Calculated properties

low-density a-InGaZnO4 (ρ = 4.75 g/cm³), O atom (neighbours Ga at 1.78 Å (which has 4 O), Zn at 2.03 Å (4 O), In at 2.07 Å (4 O)), defect-free, quenched sample 3, 1 eV broadening, energy scale calibrated to ZnO's measured peak by r²SCAN with half a core hole (remark: such values missed their lab check; a learned potential made the glass) -> X-ray absorption onset E_onset at the O K edge (0.25 Mb criterion) 531.79 eV, centre of gravity of the oxygen K-edge X-ray absorption spectrum over 528–548 eV 539.01 eV, photon energy of the 1st of 4 absorption maxima at the oxygen K edge 533.7 eV, O K-edge XAS peak position (peak 2 of 4) 536.1 eV, O K-edge photoabsorption peak location (no. 3 of 4) 537.5 eV, O K-edge XANES peak energy (peak 4 of 4) 544.2 eV